Simulation summary

* SrCaI2Br2 in P-1: SevenNet-0 (machine-learned potential) shear modulus (VRH average) 8.24 GPa, E_VRH 21.87 GPa, Poisson's ratio (Hill) 0.327, longitudinal sound speed in the polycrystalline material 2.824 km/s, polycrystalline transverse sound velocity 1.433 km/s, Θ_D (elastic) 143.1 K
* Hg4ZnS5 in R3m: DFT (PBEsol) shear modulus (VRH average) 17.41 GPa, E_VRH 47.80 GPa, single-crystal elastic constant C11 87.09 GPa, single-crystal elastic constant C12 47.64 GPa, single-crystal elastic constant C13 47.11 GPa, single-crystal elastic constant C33 105.7 GPa
* AgGa2Zn5 in I4/mmm: PET-MAD-S 1.6 (machine-learned potential) shear modulus (VRH average) 10.66 GPa, E_VRH 30.60 GPa, Poisson's ratio (Hill) 0.435, longitudinal sound speed in the polycrystalline material 3.447 km/s, polycrystalline transverse sound velocity 1.171 km/s, Θ_D (elastic) 159.6 K
* LaPd2Au in P4/mmm: PET-OMAD-S (machine-learned potential) shear modulus (VRH average) 22.65 GPa, E_VRH 63.51 GPa, single-crystal elastic constant C11 154.2 GPa, single-crystal elastic constant C12 88.62 GPa, single-crystal elastic constant C13 85.01 GPa, single-crystal elastic constant C33 145.1 GPa
* MgTaN2 in R-3m: PET-MAD-S 1.6 (machine-learned potential) shear modulus (VRH average) 140.9 GPa, E_VRH 349.1 GPa, single-crystal elastic constant C11 448.6 GPa, single-crystal elastic constant C12 119.9 GPa, single-crystal elastic constant C13 109.5 GPa, single-crystal elastic constant C33 429.5 GPa
* Zr2WRh in P4/mmm: PET-OMat-S (machine-learned potential) shear modulus (VRH average) 54.38 GPa, E_VRH 146.8 GPa, single-crystal elastic constant C11 231.3 GPa, single-crystal elastic constant C12 155.1 GPa, single-crystal elastic constant C13 109.2 GPa, single-crystal elastic constant C33 261.0 GPa
* Ti5Rh3 in Im-3m: PET-OMAD-S (machine-learned potential) shear modulus (VRH average) 48.65 GPa, E_VRH 133.0 GPa, single-crystal elastic constant C11 220.9 GPa, single-crystal elastic constant C12 139.4 GPa, single-crystal elastic constant C44 54.77 GPa, Poisson's ratio (Hill) 0.367
* Cs2KCl3 in P-3m1: PET-MAD-S 1.6 (machine-learned potential) shear modulus (VRH average) 7.75 GPa, E_VRH 19.90 GPa, single-crystal elastic constant C11 24.16 GPa, single-crystal elastic constant C12 8.37 GPa, single-crystal elastic constant C13 12.43 GPa, single-crystal elastic constant C33 23.67 GPa
* Ru2SiP in P4/mmm: PET-MAD-S 1.6 (machine-learned potential) shear modulus (VRH average) 129.4 GPa, E_VRH 330.8 GPa, single-crystal elastic constant C11 451.1 GPa, single-crystal elastic constant C12 146.7 GPa, single-crystal elastic constant C13 149.4 GPa, single-crystal elastic constant C33 445.1 GPa
* AgCuHgSnS4 in I-4: MACE-MPA-0 (machine-learned potential) shear modulus (VRH average) 16.54 GPa, E_VRH 44.98 GPa, single-crystal elastic constant C11 65.66 GPa, single-crystal elastic constant C12 50.90 GPa, single-crystal elastic constant C13 45.96 GPa, single-crystal elastic constant C33 63.64 GPa
* RbLiGeF6 in P312: DFT (PBEsol) shear modulus (VRH average) 13.41 GPa, E_VRH 34.69 GPa, single-crystal elastic constant C11 49.10 GPa, single-crystal elastic constant C12 20.04 GPa, single-crystal elastic constant C13 17.16 GPa
* LaAlO3 (LAO) in P2_1/m: r2SCAN meta-GGA shear modulus (VRH average) 61.23 GPa, E_VRH 158.4 GPa, Poisson's ratio (Hill) 0.293, longitudinal sound speed in the polycrystalline material 6.428 km/s, polycrystalline transverse sound velocity 3.477 km/s
* LiSiNO in R3m: DFT (PBEsol) shear modulus (VRH average) 72.55 GPa, E_VRH 182.1 GPa, single-crystal elastic constant C11 349.6 GPa, single-crystal elastic constant C12 97.88 GPa, single-crystal elastic constant C13 30.37 GPa
* HfNbCSb in P6_3mc: PET-OMat-S (machine-learned potential) shear modulus (VRH average) 73.74 GPa, E_VRH 190.7 GPa, single-crystal elastic constant C11 234.0 GPa, single-crystal elastic constant C12 96.54 GPa, single-crystal elastic constant C13 126.2 GPa, single-crystal elastic constant C33 218.7 GPa
* Pb2AuI7 in P-1: MACE-MPA-0+D3(BJ) (machine-learned potential) shear modulus (VRH average) 7.47 GPa, E_VRH 19.20 GPa, Poisson's ratio (Hill) 0.285, longitudinal sound speed in the polycrystalline material 1.971 km/s, polycrystalline transverse sound velocity 1.080 km/s, Θ_D (elastic) 105.8 K
* AlBP2 in Cm: DFT (PBEsol) shear modulus (VRH average) 72.18 GPa, E_VRH 178.4 GPa, highest zone-center phonon frequency of the computed cell 697.2 cm^-1, ΔH_mix relative to BP (P63mc) and AlP (P63mc) 253.8 meV per atom, Poisson's ratio (Hill) 0.236, Vickers hardness (empirical model) 10.90 GPa
* Li4AuI2Cl in P2/m: DFT (PBEsol) shear modulus (VRH average) 16.34 GPa, E_VRH 40.67 GPa, Poisson's ratio (Hill) 0.244, longitudinal sound speed in the polycrystalline material 3.119 km/s, polycrystalline transverse sound velocity 1.814 km/s
* Cd2Ge2PSbAs2 in C2: DFT (PBEsol) shear modulus (VRH average) 27.49 GPa, E_VRH 71.45 GPa, highest zone-center phonon frequency of the computed cell 346.5 cm^-1, Poisson's ratio (Hill) 0.299, longitudinal sound speed in the polycrystalline material 4.195 km/s, polycrystalline transverse sound velocity 2.244 km/s
* HfSi3C4 in Amm2: GFN1-xTB (tight binding) shear modulus (VRH average) 75.44 GPa, E_VRH 196.8 GPa, Poisson's ratio (Hill) 0.304, longitudinal sound speed in the polycrystalline material 7.193 km/s, polycrystalline transverse sound velocity 3.817 km/s
* Ba3Mg2Cu2Bi4 in P-3m1: DFT (PBEsol) shear modulus (VRH average) 24.52 GPa, E_VRH 60.88 GPa, single-crystal elastic constant C11 76.47 GPa, single-crystal elastic constant C12 26.75 GPa, single-crystal elastic constant C13 23.22 GPa, single-crystal elastic constant C33 57.98 GPa
* Cu2SiO3 in Cmc2_1: PET-OMAD-S (machine-learned potential) (remark: doubtful) shear modulus (VRH average) 25.36 GPa, E_VRH 66.30 GPa, Poisson's ratio (Hill) 0.307, longitudinal sound speed in the polycrystalline material 4.580 km/s, polycrystalline transverse sound velocity 2.416 km/s, Θ_D (elastic) 342.5 K
* Zr5AlC2 in P-6m2: PET-OMAD-S (machine-learned potential) shear modulus (VRH average) 54.55 GPa, E_VRH 139.9 GPa, single-crystal elastic constant C11 210.0 GPa, single-crystal elastic constant C12 70.09 GPa, single-crystal elastic constant C13 60.81 GPa, single-crystal elastic constant C33 166.0 GPa
* Ge4Te3Se in R3m: PET-OMAD-S (machine-learned potential) shear modulus (VRH average) 24.81 GPa, E_VRH 61.72 GPa, single-crystal elastic constant C11 82.02 GPa, single-crystal elastic constant C12 21.77 GPa, single-crystal elastic constant C13 29.91 GPa, single-crystal elastic constant C33 45.17 GPa
* Al4PAs3 in P-4m2: PET-MAD-S 1.6+D3(BJ) (machine-learned potential) shear modulus (VRH average) 41.85 GPa, E_VRH 105.3 GPa, single-crystal elastic constant C11 137.1 GPa, single-crystal elastic constant C12 26.51 GPa, single-crystal elastic constant C13 54.15 GPa, single-crystal elastic constant C33 109.3 GPa
* MgPb4Se3S2 in Immm: DFT (PBEsol) shear modulus (VRH average) 25.26 GPa, E_VRH 65.99 GPa, highest zone-center phonon frequency of the computed cell 211.3 cm^-1, Poisson's ratio (Hill) 0.306, longitudinal sound speed in the polycrystalline material 3.485 km/s, polycrystalline transverse sound velocity 1.842 km/s
* La2Rh2Sb in Immm: PET-OMat-S (machine-learned potential) shear modulus (VRH average) 23.75 GPa, E_VRH 65.38 GPa, Poisson's ratio (Hill) 0.376, longitudinal sound speed in the polycrystalline material 3.748 km/s, polycrystalline transverse sound velocity 1.669 km/s, Θ_D (elastic) 195.5 K
* Ca3Ga2As4 in C2/c: PET-OMat-S (machine-learned potential) shear modulus (VRH average) 25.42 GPa, E_VRH 64.49 GPa, highest zone-center phonon frequency of the computed cell 249.0 cm^-1, Poisson's ratio (Hill) 0.268, longitudinal sound speed in the polycrystalline material 4.400 km/s, polycrystalline transverse sound velocity 2.476 km/s
* KNa2P in Pmmn: PET-OMat-S (machine-learned potential) shear modulus (VRH average) 9.78 GPa, E_VRH 24.27 GPa, Poisson's ratio (Hill) 0.241, longitudinal sound speed in the polycrystalline material 4.134 km/s, polycrystalline transverse sound velocity 2.416 km/s, Θ_D (elastic) 260.4 K
* K2NaNbO4 in I-4: DFT (PBEsol) shear modulus (VRH average) 10.00 GPa, E_VRH 27.18 GPa, single-crystal elastic constant C11 63.21 GPa, single-crystal elastic constant C12 27.33 GPa, single-crystal elastic constant C13 33.19 GPa
* Hf2Zr3Zn in P4/mmm: PET-OMat-S (machine-learned potential) shear modulus (VRH average) 39.23 GPa, E_VRH 102.8 GPa, single-crystal elastic constant C11 144.0 GPa, single-crystal elastic constant C12 54.35 GPa, single-crystal elastic constant C13 74.43 GPa, single-crystal elastic constant C33 117.7 GPa
* Mg2GaPN4 in Pmn21: DFT (PBEsol) shear modulus (VRH average) 82.48 GPa, E_VRH 211.9 GPa, Poisson's ratio (Hill) 0.284, longitudinal sound speed in the polycrystalline material 8.412 km/s, polycrystalline transverse sound velocity 4.616 km/s
* Li3IrO4 in Cmmm: SevenNet-l3i5 (machine-learned potential) (remark: not the ground state) shear modulus (VRH average) 40.13 GPa, E_VRH 106.4 GPa, Poisson's ratio (Hill) 0.326, longitudinal sound speed in the polycrystalline material 5.016 km/s, polycrystalline transverse sound velocity 2.551 km/s, Θ_D (elastic) 404.4 K